DFT results

TiGdSbO6 (#33) was studied in HSE06 (remark: the magnetic order is undecided), where its maximum magnetic moment on an individual atom equals 6.89 Bohr magnetons, its magnetization equals 0.00 T and its min(E_non-FM) − E_FM equals 0.0 meV per magnetic atom.

Within r2SCAN, CoTiAs (#62) is found to have a density of 7.58 g/cc, a decomposition energy (negative if stable) of 95 meV/atom, an atomization energy per atom of 4.84 eV per atom and an electronic density of states at the Fermi level N(E_F) of 0.19 per eV per atom.

Within r2SCAN, CrTi5 (#65) is found to have a formation energy of 0.1 eV per atom.

Within r2SCAN+U, CdV4O10 (P-1) (remark: the magnetic order is undecided) is found to have a maximum magnetic moment on an individual atom of 0.67 Bohr magnetons, a magnetization of 0.13 T and a min(E_non-FM) − E_FM of 0.0 meV per magnetic atom.

Within HSE06, vacancy-ordered double perovskite SnRb2Br6 is found to have a calculated direct gap E_g^dir of 2.24 eV.

Within r2SCAN+rVV10, Ba5SiO4Br6 (C2/c) is found to have a magnetic moment per atom of 0.0 μB per atom.

Zr9Mo4Fe (P63/mmc) was studied in r2SCAN, where its density equals 7.42 g/cc, its decomposition energy (negative if stable) equals 38 meV/atom, its atomization energy per atom equals 5.64 eV per atom and its electronic density of states at the Fermi level N(E_F) equals 0.94 per eV per atom.

Within r2SCAN, AgBO2 (#9) is found to have a cell volume per atom of 14 Å³ per atom.

Within py-sc-fermi, on r2SCAN's energies with HSE06's band edges, Zn4B6O13 (#217) (remark: for the dopant alone) is found to have an E_C − E_F at 300 K of 1.77 eV.

Within r2SCAN, Zn at an interstitial site in V2Ca2O7 (#2) is found to have a binding energy E_b of one inserted Zn atom of -0.58 eV, a voltage for inserting one zinc atom of -0.29 V, an effective volume of one added zinc atom of 10.6 Å3 and a net cell magnetic moment change ΔM for one added Zn atom of 2 Bohr magnetons.

LaPS (Pnma) was studied in r2SCAN, where its electronic dielectric permittivity ε_el (r2SCAN meta-GGA) equals 9.27.

Within r2SCAN, a (201)-oriented surface of MoNb2B2 (#127) is found to have an E_vac − E_F of 4.4 eV.